{"compound": "AcOBr", "space_group": "P4/nmm", "system": "(100) surface, 10.7 Å film", "method": "HSE12s", "electron affinity (EA) [eV]": 1.4}
{"compound": "MgHf₄S₈", "space_group": "C2/m", "system": "V_Hf⁰ defect (site 2 of 2), 26-atom cell", "method": "GGA-PBEsol", "density of states N(E) averaged over approximately E_F ± 0.4 eV [states/eV per atom]": 0.054}
{"compound": "CuNiP", "space_group": "F-43m", "method": "PBEsol+DMFT", "max. long-lived d moment (PM state) [μB]": 0.084, "max. d-shell μ_inst [μB]": 0.996}
{"compound": "CaY2Au3", "space_group": "P4/mmm", "method": "PET-OMat-S (machine-learned potential)", "Hill shear modulus [GPa]": 23.99, "polycrystalline Young's modulus (Hill) [GPa]": 63.91, "elastic stiffness coefficient c11 [GPa]": 89.69, "elastic stiffness coefficient c12 [GPa]": 49.76, "elastic stiffness coefficient c13 [GPa]": 49.26, "elastic stiffness coefficient c33 [GPa]": 95.78}
{"compound": "CaGeO3", "space_group": "R-3", "system": "(11-20) surface, 5.2 Å film", "method": "r²SCAN", "mean nearest-neighbor separation [Å]": 1.908, "vertical distance between the film's topmost and bottommost nuclei [Å]": 4.592, "shortest interatomic distance d_min [Å]": 1.763}
{"compound": "Ni₂AuSn₄", "space_group": "R-3m", "system": "Zn_Ni defect, 1 in 8", "method": "HSE", "remark": "doubtful", "substitutional energy [eV]": 1.2}
{"compound": "Ba₂CoN₂", "space_group": "C2/m", "system": "(010) slab, 5.6 Å film", "method": "GGA-PBEsol", "mean nearest-neighbor separation [Å]": 2.085, "vertical distance between the film's topmost and bottommost nuclei [Å]": 3.080, "shortest interatomic distance d_min [Å]": 1.775}
{"compound": "YZr3Al8", "space_group": "R3m", "method": "BLYP", "density of states N(E) averaged over approximately E_F ± 0.4 eV [states/eV per atom]": 0.418}
{"compound": "La2AuSb4", "space_group": "P-4m2", "system": "neutral Sb-on-Au antisite, 28-atom cell", "method": "r²SCAN", "density of states N(E) averaged over approximately E_F ± 0.4 eV [states/eV per atom]": 0.371}
{"compound": "BiTeS", "space_group": "C2/m", "system": "(001) slab, 22.5 Å film", "method": "HSE", "electron affinity (EA) [eV]": 4.2}
{"compound": "Zr₈NO₃", "space_group": "C2/m", "system": "V_Zr⁰ defect (site 2 of 3), 36-atom cell", "method": "r²SCAN", "density of states N(E) averaged over approximately E_F ± 0.4 eV [states/eV per atom]": 0.496}
{"compound": "MgTiNi", "space_group": "P4/nmm", "method": "PET-OMat-S (machine-learned potential)", "remark": "without LO-TO splitting", "highest Γ-point phonon frequency [cm⁻¹]": 295}
{"compound": "CsRbNiCl₅", "space_group": "Imm2", "method": "GGA-PBEsol", "Hill shear modulus [GPa]": 6.38, "polycrystalline Young's modulus (Hill) [GPa]": 16.41, "ω_max(Γ) of the simulation cell [cm⁻¹]": 361.9, "highest spin moment of any atom [μB]": 0.644, "Cs₂NiCl₅–Rb₂NiCl₅ mixing energy (I4mm endmembers as reference) [meV/atom]": 3.310, "ν_VRH": 0.286}
{"compound": "Fe₄Co", "space_group": "P-3m1", "system": "Ni_Fe defect (site 3 of 4), 4.17% Ni", "method": "GGA-PBEsol", "density of states N(E) averaged over approximately E_F ± 0.4 eV [states/eV per atom]": 1.465}
{"compound": "InAl3B4As8", "space_group": "Cm", "system": "neutral As vacancy (site 1 of 8), 48-atom cell, from the pure elements", "method": "HSE", "remark": "doubtful: it includes the strain energy of another functional's geometry", "defect formation energy [eV]": 1.7}
{"compound": "Sc6Ru5Sn", "space_group": "Immm", "system": "(001) surface, 13.5 Å film", "method": "PET-OMat-S (machine-learned potential)", "specific surface energy [J/m2]": 1.9}
{"compound": "Mg₂Rh₃In", "space_group": "Cmmm", "system": "Mg_Rh⁰ defect (next to 4 In and 4 Mg), 54-atom cell, from the pure elements", "method": "GGA-PBEsol", "remark": "doubtful", "defect formation energy [eV]": 0.3}
{"compound": "PdFeOTe", "space_group": "P4/nmm", "method": "CHGNet 0.3.0 (machine-learned potential)", "remark": "doubtful: it relaxed to a cell whose proportions differ from the given one's by over 8%; without LO-TO splitting", "highest Γ-point phonon frequency [cm⁻¹]": 460}
{"compound": "SrMg6In6", "space_group": "C2/m", "system": "neutral Mg vacancy (site 2 of 3), 26-atom cell, from the pure elements", "method": "TM", "remark": "doubtful: it includes the strain energy of another functional's geometry", "defect formation energy [eV]": 0.9}
{"compound": "MgCoO3", "space_group": "R-3", "system": "(0001) surface, 4.5 Å film", "method": "PET-OMat-S (machine-learned potential)", "specific surface energy [J/m2]": 1.0}
{"compound": "Sc₅PtAu₄", "space_group": "P4/mmm", "system": "(101) slab, 9.9 Å film", "method": "r²SCAN", "vacuum work function [eV]": 3.6}
{"compound": "PbAt₂", "space_group": "P6₃mc", "system": "two-dimensional structure, 1 layer", "method": "r²SCAN+rVV10", "E_vac − E_VBM [eV]": 6.1}
{"compound": "Mo₂Co₃Si₄", "space_group": "Imm2", "method": "r²SCAN", "unit cell dimension a [Å]": 3.846, "cell parameter along the b axis [Å]": 11.59, "c lattice constant [Å]": 5.466, "crystallographic density D_x [g/cm³]": 6.556, "mean nearest-neighbor separation [Å]": 2.340, "avg. distance from Co to its 8 NNs [Å]": 2.363}
{"compound": "Pt₅Sn₂", "space_group": "P4/mmm", "method": "rev-vdW-DF2", "remark": "doubtful: it includes the strain energy of another functional's geometry", "formation energy from the elements [eV/atom]": -0.2}